DFT results

formula  space group  case  method  remark  m_h* (harmonic average over directions) [m_e]
triclinic HfPbSi2N4O2  P1  -  LDA+U  doubtful  1.297
orthorhombic tantalum oxide Ta2O5  Pmmn  -2.25% (100) biaxial strain, out-of-plane dimension fixed  rev-vdW-DF2  -  1.958